tetragonal LaNiRhSn2(100) slab (P4/nmm, tetragonal), d_slab = 4.4 Å | DFT-r2SCAN | mean nearest-neighbor separation 2.613 Å | z_max − z_min of the slab's atomic positions 3.131 Å | separation of the closest pair of atoms 2.552 Å
tetragonal HfZrGa2(001) slab (I-4m2, tetragonal), d_slab = 10.1 Å | DFT-r2SCAN | mean nearest-neighbor separation 2.674 Å | z_max − z_min of the slab's atomic positions 7.581 Å | separation of the closest pair of atoms 2.585 Å
rhombohedral La2CoRhO6(11-20) slab (R-3, rhombohedral), d_slab = 8.4 Å | DFT-r2SCAN | mean nearest-neighbor separation 2.041 Å | z_max − z_min of the slab's atomic positions 7.661 Å | separation of the closest pair of atoms 1.818 Å
triclinic InSb3S2Te4 (P1, triclinic), 2D sheet, layer count 2 | rVV10 | mean nearest-neighbor separation 2.750 Å | thickness t measured between outermost atomic centres 17.59 Å | mean interlayer d-spacing 10.03 Å
PtTe2 (P63mc), sheet, 4 layers | r2SCAN+D3(BJ) | mean nearest-neighbor separation 2.688 Å | thickness t measured between outermost atomic centres 19.92 Å | mean interlayer d-spacing 5.710 Å
monoclinic TiIrZn2(001) slab (P21/m, monoclinic), d_slab = 10.0 Å | DFT-r2SCAN | mean nearest-neighbor separation 2.572 Å | z_max − z_min of the slab's atomic positions 8.872 Å | separation of the closest pair of atoms 2.512 Å
monoclinic AgSn2Bi(100) slab (P21/m, monoclinic), d_slab = 7.9 Å | DFT-PBEsol | mean nearest-neighbor separation 2.902 Å | z_max − z_min of the slab's atomic positions 6.247 Å | separation of the closest pair of atoms 2.850 Å
rhombohedral KMg2Cd2As3(11-20) slab (R-3m, rhombohedral), d_slab = 6.6 Å | DFT-HSE06 | mean nearest-neighbor separation 2.704 Å | z_max − z_min of the slab's atomic positions 5.026 Å | separation of the closest pair of atoms 2.533 Å
monoclinic CaMnCl4 (P2/m, monoclinic), 2D sheet, layer count 2 | r2SCAN+rVV10 | mean nearest-neighbor separation 2.575 Å | thickness t measured between outermost atomic centres 8.687 Å | mean interlayer d-spacing 5.829 Å
HfTiMoPd (P4mm), (110) surface, 9.1 Å film | DFT-r2SCAN | mean nearest-neighbor separation 2.644 Å | z_max − z_min of the slab's atomic positions 6.918 Å | separation of the closest pair of atoms 2.570 Å
CuMoO4-III(001) slab, d_slab = 17.4 Å | DFT-HSE06 (remark: not the ground state) | mean nearest-neighbor separation 1.825 Å | z_max − z_min of the slab's atomic positions 15.88 Å | separation of the closest pair of atoms 1.732 Å
TaW2Mo, (010)-oriented film, approximately 11 Å thick, indexed in the ordered unit cell, with Ti on the outermost Mo sites | DFT-PBEsol | mean nearest-neighbor separation 2.700 Å | thickness t measured between outermost atomic centres 8.996 Å | nearest-neighbour distance from a substitution site to the rest of the slab 2.709 Å
tetragonal Zr3Fe(110) slab (P4/mmm, tetragonal), d_slab = 4.5 Å | DFT-PBEsol | mean nearest-neighbor separation 2.577 Å | z_max − z_min of the slab's atomic positions 2.217 Å | separation of the closest pair of atoms 2.443 Å
monoclinic InGa4As4Sb(010) slab (Cm, monoclinic), d_slab = 4.1 Å | DFT-HSE06 | mean nearest-neighbor separation 2.447 Å | z_max − z_min of the slab's atomic positions 2.869 Å | separation of the closest pair of atoms 2.398 Å
monoclinic Ga3BNAs3(010) slab (Cm, monoclinic), d_slab = 7.3 Å | DFT-r2SCAN | mean nearest-neighbor separation 1.998 Å | z_max − z_min of the slab's atomic positions 6.735 Å | separation of the closest pair of atoms 1.409 Å
rhombohedral CoPtNiAl(11-20) slab (R3m, rhombohedral), d_slab = 5.4 Å | DFT-PBEsol | mean nearest-neighbor separation 2.385 Å | z_max − z_min of the slab's atomic positions 4.375 Å | separation of the closest pair of atoms 2.309 Å
orthorhombic BaAg5Ga2(010) slab (Immm, orthorhombic), d_slab = 7.5 Å | DFT-r2SCAN | mean nearest-neighbor separation 2.692 Å | z_max − z_min of the slab's atomic positions 5.979 Å | separation of the closest pair of atoms 2.556 Å
NbPtSi (Pnma), (010) surface, 3.8 Å film | DFT-r2SCAN | mean nearest-neighbor separation 2.434 Å | z_max − z_min of the slab's atomic positions 2.373 Å | separation of the closest pair of atoms 2.410 Å
tetragonal Ba6CaMg(100) slab (I4/mmm, tetragonal), d_slab = 6.4 Å | DFT-PBEsol | mean nearest-neighbor separation 3.779 Å | z_max − z_min of the slab's atomic positions 3.621 Å | separation of the closest pair of atoms 3.500 Å
rhombohedral Ga4AlP3As2(11-20) slab (R3m, rhombohedral), d_slab = 3.9 Å | DFT-HSE06 | mean nearest-neighbor separation 2.316 Å | z_max − z_min of the slab's atomic positions 2.575 Å | separation of the closest pair of atoms 2.287 Å
TaAuAg, (110) film, about 8 Å thick, with Cu for the outermost Ag | DFT-PBEsol | mean nearest-neighbor separation 2.705 Å | thickness t measured between outermost atomic centres 6.009 Å | nearest-neighbour distance from a substitution site to the rest of the slab 2.619 Å
orthorhombic TiMo(001) slab (Pmmn, orthorhombic), d_slab = 8.9 Å | DFT-r2SCAN | mean nearest-neighbor separation 2.645 Å | z_max − z_min of the slab's atomic positions 6.588 Å | separation of the closest pair of atoms 2.567 Å
cubic HfZrMoZn(110) slab (F-43m, cubic), d_slab = 9.3 Å | DFT-r2SCAN | mean nearest-neighbor separation 2.766 Å | z_max − z_min of the slab's atomic positions 7.019 Å | separation of the closest pair of atoms 2.688 Å
MnPd3Al4 (P4/mmm), (110) surface, 8.4 Å film | DFT-PBEsol | mean nearest-neighbor separation 2.550 Å | z_max − z_min of the slab's atomic positions 6.594 Å | separation of the closest pair of atoms 2.470 Å